First-principles data

Crystal  System  Theory  Average bond length for the stretching mode [Å]  Longitudinal Cartesian force constant between the bonded atoms [eV/Å²]  Relative weight of the specified vibration in the band [%]
α-cristobalite SiO2(101) surface with 4.9 single silanol groups per nm²  band of the Si-O stretch of OH bonded to Si (the higher in wavenumber of 2 such; one mode per cell) at the reacting site before the step O-Hf(C5H5)(NMe2)2* → O-HfH(C5H5)(NMe2)* + MeN=CH2 (earlier: HfCp(NMe2)3 binds at O-H and loses NMe2 as HNMe2), 1.6 nm² supercell  r2SCAN+rVV10  1.609  27.8  77